First-principles data

Gd4Ba3O9 in R32 by r²SCAN -> maximum sphere-projected spin moment 6.83 Bohr magnetons, mean spin-splitting energy over the uppermost 1 eV of the occupied bands 0.010 eV, avg. spin splitting (CBM to CBM + 1 eV) 0.004 eV, energy of the lowest competing magnetic order relative to the lowest altermagnetic order 0.2 meV per magnetic atom
SnNaCs2OF5 in I4mm by r2SCAN shifted to the HSE06 gap -> energy at which direct absorption first reaches 1 per micrometre 4.79 eV, calculated energy difference ΔE (absorption onset minus band gap) 0.16 eV, energy at which direct absorption first reaches 10 per micrometre 7.38 eV, direct absorption coefficient at 589 nm 0.00 per μm, limiting efficiency of a 0.5-micrometre-thick solar cell based on the direct absorption spectrum 0.0 %
Sc7CBr12 in R3 by r2SCAN+rVV10 -> elastic stiffness C15 -0.1 GPa
ZrScY2O in P4/mmm by r²SCAN -> magnetic moment per atom 0.00 μ_B/atom
Ba3Pt in Cmmm by r2SCAN+rVV10 (remark: elastically unstable) -> elastic stiffness C44 -6.6 GPa, elastic stiffness C55 5.8 GPa, elastic stiffness C66 11.7 GPa
Ti4La3BaO12 in P1 by r2SCAN+U -> electron effective mass for density of states calculations 2.4 m0, effective density of states in the conduction band at room temperature 9.6e+19 per cm³, splitting between the lowest CB and the next like-spin CB 0.07 eV, spin splitting between the conduction band edges 0.00 eV, mh* 4.7 m0, hole DOS mass mdh 3.9 m0
Hf6Ni2S in C2/m by r²SCAN -> ratio of absorption cross-section to particle volume for a small sphere suspended in water at wavelengths of 400 to 700 nm 15 μm²/μm³, ratio of absorption cross-section to particle volume for a small sphere suspended in water at wavelengths of 700 to 1350 nm 5.7 μm²/μm³
Ni2Co7 in P-31m by r²SCAN -> V/N 10.7 A^3/atom
Rb2Mg3O4 in C2/c by r2SCAN shifted to the HSE06 gap -> refractive index extrapolated to infinite wavelength 1.67, high-frequency dielectric constant 2.79, index of refraction at 589 nm 1.69, static electronic birefringence 0.013, double refraction for 589 nm light 0.014, constringence 40
C28H22CuN4O6 in P-1 by r2SCAN+rVV10 -> valence-band separation Ev1 − Ev2 within the VBM spin channel 0.23 eV, energy spacing ΔE between the α- and β-spin valence-band tops 0.16 eV
InMnF3 in Pm-3m by r2SCAN+U -> V/N 15.2 A^3/atom
AlB2-type ScB2 in P6/mmm by r²SCAN -> ρλ product along the least favorable axis 12.1 ×10⁻¹⁶ Ω m²